Computed values

[PBE+U] Ba3FeGe5O14 in P1: lattice constant a = 5.415 Å, lattice constant b = 8.589 Å, lattice constant c = 8.608 Å
[PBE+D3(BJ)] monoclinic ordered W0.25Mo0.75S2 in Cm, No. 8, +1.5% uniaxial deformation along [001]: energy relative to the unstrained cell = 2.589 meV/atom, uniaxial stress, positive in tension = 3.175 GPa
[revTPSS] tetragonal Cu3Pd3Sb2 (copper palladium antimonide) in I-4m2, No. 119, using the Pt3Pd3Sb2 cell parameters: density of states within about 0.2 eV of the Fermi level = 0.554 states/eV per atom
[GGA-PBEsol] orthorhombic ordered Sn0.5Ge0.5ScSbS4 in C222, No. 21, biaxially strained by +4.5% in the (001) plane: longest distance from Ge to its first shell of neighbours = 3.042 Å, strain normal to the (001) plane = -3.555 %